DFT results

| Compound | Symmetry | Case | Method | Isotropic ¹⁷O hyperfine coupling a [MHz] | Axial ¹⁷O hyperfine coupling b (A∥ = a + 2b) [MHz] | Quadrupole coupling eQVzz/h of ¹⁷O [MHz] | Field-gradient asymmetry η | Net spin on the atom (in its Voronoi cell) [electrons] | Net s spin on the atom (in its PAW sphere) [electrons] |
|---|---|---|---|---|---|---|---|---|---|
| monoclinic hafnium dioxide | P2_1/c, no. 14 | Ta interstitial, charge 0, spin 1/2, about C1 symmetry, nucleus: O with 4 Hf at 2.11 to 2.26 Å, 3.29 Å from the atom with the most spin | HSE06 | -17.0 | -3.55 | -1.03 | 0.14 | 0.051 | 0.002 |